Calculated properties

crystal & system & method & mean distance from Be to 3 As neighbours (for the defect's Be, 64-site cell, one k-point) [Å] \\
\hline
aluminium arsenide & Be–vacancy complex (Be_Al–V_As), trigonal C_3v center, charge q = +2 & PBEsol at r2SCAN's lattice & 2.203 \\